First-principles data

crystal  space group  case  method  remark  result  experiment
monoclinic Ti2GeSi3  No. 5  (100) facet, film thickness 8.4 Å  DFT-r2SCAN  -  vacuum work function 4.2 eV  -
orthorhombic indium aluminum nitride InAlN2  No. 31  -  DFT (LDA)  -  θD^el 550.4 K  -
monoclinic PdSeS  No. 14  -  optB88-vdW  -  computed energy gap between occupied and unoccupied states 0.000 eV  -
In3Al2As4Sb  Cm  neutral As vacancy (site 2 of 4), 30-atom cell, from the pure elements  PBE+D3(BJ)  doubtful: it includes the strain energy of another functional's geometry  defect formation enthalpy ΔHf 1.9 eV  -
Sr2TiSnO6  I4/m  -  DFT-r2SCAN  -  enthalpy of formation -3.0 eV/atom  -
low cristobalite (silica)  -  (001) facet, film thickness 7.1 Å  HSE06@PBE  -  computed E_gap 5.4 eV  bulk SiO2 (phase not stated): band gap 9.0 eV (300 K)
cubic zinc cadmium selenide Zn3CdSe4  No. 215  -  DFT (LDA)  doubtful: it includes the strain energy of another functional's geometry  enthalpy of formation -0.6 eV/atom  -
niobium  -  -  DFT-PBEsol  -  N(E) within ~0.2 eV of EF 1.525 states/eV per atom; mean Fermi speed 5.588 10⁵ m/s  -